Computed values

When orthorhombic Ti2Pb (Cmcm, orthorhombic) is calculated with r2SCAN, the DOS within ~0.4 eV of EF is 1.076 states/eV per atom.
When tetragonal UCuP2 (P4/nmm, tetragonal) is calculated with HISS, the calculated electronic band gap is 0.0 eV.
When orthorhombic Ru6Al5Ge (Cmmm, orthorhombic) is calculated with MACE-MPA-0 (machine-learned potential), the shear modulus (VRH average) is 124.2 GPa, the Hill-averaged Young's modulus is 309.3 GPa, the maximum zone-centre phonon frequency ω_max of the modelled cell is 327.9 cm^-1, the ν_VRH is 0.245, the longitudinal sound velocity vl (polycrystalline) is 6.678 km/s and the vt (polycrystal) is 3.882 km/s.
We ran PBEsol on Rb2InGaAs2H2 (P3m1) (2 + 2 superlattice) and found that its calculated electronic band gap is 0.3 eV.
We ran r²SCAN-L on trigonal ordered Hf0.5Zr0.5NiAuAl (P3m1, trigonal) ((1+1) SL) and found that its DOS within ~0.4 eV of EF is 0.472 states/eV per atom.
When montroydite (mercuric oxide) (Pnma, orthorhombic) is calculated with sX-LDA, the median of the optical transition energies is 6.539 eV.
When hexagonal LuCuSi (P63/mmc, hexagonal) is calculated with SOGGA, the formation enthalpy is -0.7 eV atom⁻¹.
When tetragonal LaAg2AlPb (I4mm, tetragonal) ((3+3) SL) is calculated with PET-OMat-S (machine-learned potential), the average volume per atom is 24 Å3/atom.